Ag3Al5 (space group Amm2) was studied in LDA, where its density of states within about 0.2 eV of the Fermi energy equals 0.342 states/eV per atom.